Task: estimate the DFT (PBEsol) result for the antifluorite Mg2Sn (110) surface (slab thickness = 7.1 Å).
Answer: electron work function 4.17 eV